DFT results

PET-OMat-S (machine-learned potential) predicts that Sn substituting for Al (site 1 of 2) in indium aluminum arsenide (In2AlAs3) (Pm) (1 of 4 replaced) has a substitutional energy of 0.9 eV.
AM05 gives Y substituting for Pt in intermetallic Ti3Pt (Pm-3n) (25% Y doping) (remark: doubtful: the average over energy may be far from the value at the Fermi level itself, and can even change the other way) an electronic density of states near the Fermi level (within about 0.4 eV) of 1.299 states/eV per atom.
r2SCAN predicts that Al2GaInNP3 (Cm) has a volume of 19 Å³/atom.
MS0 predicts that intermetallic Y8FeGa2(100) surface (C2/m) (8.5 Å thick film) has an electronic density of states near the Fermi level (within about 0.2 eV) of 0.584 states/eV per atom.
HSE06 predicts that a neutral Cu vacancy in BaCuN (P42/mmc) (24-atom cell, from the pure elements) (remark: doubtful: it includes the strain energy of another functional's geometry) has a formation energy of 1.8 eV.
PBEsol gives Mg substituting for Na (site 1 of 2) in Na2O7Te2 (Imma) (1 of 8 replaced) a calculated largest energy gap near the Fermi level of 0.703 eV and a calculated E_LUMO − E_HOMO of 0.000 eV.
r2SCAN gives As3Ba2P3 (Cm) a compression modulus of 42 GPa.
r2SCAN predicts that intermetallic MgNi2Ga(110) surface (P4/mmm) (6.2 Å thick film) (remark: doubtful) has an electronic density of states near the Fermi level (within about 0.2 eV) of 0.695 states/eV per atom.
HSE06 gives zircon-type O4VYb a magnetization M of 0.2 μ_B/atom.
r2SCAN gives a (110) slab of hafnium titanium germanide (HfTiGe4) (C2/m) (11.8 Å thick film) an electronic density of states near the Fermi level (within about 0.2 eV) of 0.587 states/eV per atom.
PBEsol+D3(BJ) gives a 2D form of indium bromide (InBr3) (C2/m) (3 layers thick) a conduction band minimum below the vacuum level of 4.5 eV.
PBEsol gives W substituting for Hf in HfO2 (Pca21) (1 in 8) a calculated largest energy gap near the Fermi level of 2.715 eV and a calculated E_LUMO − E_HOMO of 0.838 eV. Experiment gives HfO2 (phase not stated) a band gap of 6.0 eV (gate oxide).
PBEsol predicts that a neutral F vacancy in potassium palladium fluoride (K2PdF4) (P4/mmm) (28-atom supercell) has a calculated largest energy gap near the Fermi level of 1.316 eV and a calculated E_LUMO − E_HOMO of 0.751 eV.
HSE06 gives Zn substituting for Ga (site 3 of 5) in As4BGa7Sb4 (Amm2) (1 of 14 replaced) (remark: doubtful: it includes the strain energy of another functional's geometry) a substitutional energy of 0.6 eV.
PBEsol gives Cd substituting for Al in intermetallic ScAu2Al (Fm-3m) (1 of 8 replaced) an electronic density of states near the Fermi level (within about 0.4 eV) of 0.431 states/eV per atom.
SCAN gives C2Hf2OSZr2 (P2/m) an electronic density of states near the Fermi level (within about 0.4 eV) of 0.261 states/eV per atom.